First-principles data

SrCa4Au2 (P21/m)
functional: r2SCAN
mean atomic volume: 32.7 Å³/atom

monoclinic intermetallic CaPtAl11 (C2/m)
functional: r2SCAN
Ca 3d partial density of states at the Fermi level per eV per Ca atom: 0.28
Pt 5d partial density of states at the Fermi level per eV per Pt atom: 0.22
Al 3p partial density of states at the Fermi level per eV per Al atom: 0.24

cubic intermetallic Y12Co6Cu (Im-3)
functional: r2SCAN
mean atomic volume: 23.7 Å³/atom

monoclinic silver tantalum fluoride Ag3TaF8 (C2/c)
functional: r2SCAN
first-neighbor distance r(Ta–F): 1.97 Å
first-neighbor distance r(Ag–F): 2.33 Å

perovskite GdO3Sc
functional: r2SCAN
mean combined spin moment of each Gd atom and the polarization it induces: 7 μ_B

CsCrUO6(OH)·H2O (P21/c)
functional: HSE06
calculated bandgap energy: 3.89 eV

monoclinic sodium lithium uranium oxide Na3Li2UO6 (C2/m)
functional: r2SCAN
DOS at the Fermi level (SOC included): 0.40 per eV per atom

tetragonal scandium manganese cobalt phosphide ScMnCoP2 (I-4m2)
functional: r2SCAN
ε″ (interband, 0.5 eV): 34
ε″ (interband, 0.75 eV): 41
ε″ (interband, 1 eV): 26
ε″ (interband, 1.25 eV): 23
ε″ (interband, 1.5 eV): 20
ε″ (interband, 2 eV): 14

Zr4MnCu (P4/mcc)
functional: r2SCAN
Zr 4d partial density of states at the Fermi level per eV per Zr atom: 1.30
Mn 3d partial density of states at the Fermi level per eV per Mn atom: 0.48
Cu 3d partial density of states at the Fermi level per eV per Cu atom: 0.14

rhombohedral intermetallic Ca3MgAg8 (R3m)
functional: r2SCAN
resistivity–mean free path product along the worst axis: 16.4 ×10⁻¹⁶ Ω m²

triclinic C8H16BaN4O9S2 (P-1)
functional: r2SCAN+rVV10
first-neighbor distance r(Ba–O): 2.72 Å

monoclinic cesium rubidium tungsten sulfide CsRbWS4 (P21/m)
functional: r2SCAN+rVV10
b-axis hole mass mh,b: 0.84 mₑ
hole effective mass along [100]: 1.4 mₑ